Computed values

Calculations on a two-dimensional crystal of VTe2H (space group R3m) (1L) with HISS yield an electron band mass of 0.46 m₀.